Within r²SCAN+U, double perovskite ReMnCa2O6 in P21/c, monoclinic is found to have a DOS(EF) of 0.065 per eV per atom.
Ru2RhGa3 in P4/mmm was studied in r²SCAN, where its DOS(EF) equals 0.60 per eV per atom.
Within r²SCAN, intermetallic La2Ir3CuGa4 in P-4m2, tetragonal is found to have a DOS(EF) of 0.67 per eV per atom.
Within r²SCAN, intermetallic Sc5MgRh4 in P4/mmm, tetragonal is found to have a DOS(EF) of 0.39 per eV per atom.
CuCr2WO8 (copper chromium tungsten oxide) in Cmmm, orthorhombic was studied in r²SCAN+U, where its DOS(EF) equals 0.16 per eV per atom.
SrPt2As2 (strontium platinum arsenide) in P4/nmm, tetragonal was studied in r²SCAN, where its DOS(EF) equals 0.61 per eV per atom.
Cr2Rh3Pt3 in Pmmm was studied in r²SCAN, where its DOS(EF) equals 1.07 per eV per atom.
Y3CO2 in Immm, orthorhombic was studied in r²SCAN, where its DOS(EF) equals 0.20 per eV per atom.
Within r²SCAN, K2LiMnP2 (potassium lithium manganese phosphide) in Ibam, orthorhombic is found to have a DOS(EF) of 0.25 per eV per atom.
intermetallic LaYAl3 in Cmcm, orthorhombic was studied in r²SCAN, where its DOS(EF) equals 0.53 per eV per atom.
HoAuSn in P63mc was studied in r²SCAN, where its DOS(EF) equals 0.11 per eV per atom.
AuCu3-type Bi3La was studied in r²SCAN+rVV10, where its DOS(EF) equals 0.54 per eV per atom.
intermetallic SrPd4In8 in I4/mmm, tetragonal was studied in r²SCAN, where its DOS(EF) equals 0.35 per eV per atom.
Within r²SCAN, intermetallic Hf11Ni4Zn9 in Cmmm, orthorhombic is found to have a DOS(EF) of 0.47 per eV per atom.
Ag3Zn3Al in P63/m was studied in r²SCAN, where its DOS(EF) equals 0.25 per eV per atom.
Within r²SCAN, Hf2TiAlN in P4/mmm is found to have a DOS(EF) of 0.29 per eV per atom.